DFT (r2SCAN) gives Zn2Co3IrS8 in P-43m a magnetic moment of 0.00 Bohr magnetons per atom.

r2SCAN+U+rVV10 gives CoSnWO6 in P42nm a magnetic moment of 0.00 Bohr magnetons per atom.

DFT (r2SCAN) predicts that ZnCo4S5 in I-4m2 has a magnetic moment of 0.00 Bohr magnetons per atom.

DFT (r2SCAN) gives Sr3Mo2Al3 in Amm2 a magnetic moment of 0.00 Bohr magnetons per atom.